First-principles data

HSE06@PBE predicts that a nanosheet of 2H-PbI₂ (4-layer) has a theoretical energy band gap of 2.89 eV. In experiments on bulk PbI2 (P-3m1), the band gap is 2.32 eV (298 K, direct). DFT-PBEsol gives Fe₃CoIr₃In in Pmmm a theoretical energy band gap of 0.00 eV. hybrid DFT (HSE06) predicts that Al6AsP2Sb3 in Pmm2 has a theoretical energy band gap of 1.01 eV. hybrid DFT (HSE06) predicts that a nanosheet of Hf₃TiS₈ in P2/m (2-layer) has a theoretical energy band gap of 1.58 eV.